We ran r2SCAN with semicore states on an O atom (bonded to 1 In, 1 Ga and 1 Zn at 1.89 to 2.14 Å) in amorphous InGaZnO4 of low density (5.53 g/cm³) (defect-free, quenched sample 7) (remark: such values missed their lab check; a learned potential made the glass) and found that its ¹⁷O C_Q is 4.48 MHz.